| formula | symmetry | method | elastic shear modulus [GPa] | E-modulus [GPa] | ν | calculated density [g/cm^3] | bulk modulus (K) [GPa] | universal anisotropy index (5G_V/GR + KV/KR − 6) |
|---|---|---|---|---|---|---|---|---|
| Sc2FePtC | P4/mmm | DFT-r2SCAN | 72.1 | 184 | 0.28 | 7.80 | 139 | 0.78 |